DFT results

tetragonal LaYSc8Ni10 (I4/mmm, No. 139) / SOGGA (remark: doubtful: it includes the strain energy of another functional's geometry) / energy relative to the composition-weighted average of YSc4Ni5 and LaSc4Ni5 in their P4/mmm forms 7.818 meV/atom